Simulation summary

Compound	Symmetry	Case	Theory	Ionization potential [eV]
ordered CdTe₀.₇₅Se₀.₂₅ (100)	Pmm2, No. 25	outermost layer Cd₂TeSe, subsurface Cd₂Te₂, from the bulk band edges	r2SCAN+rVV10	5.53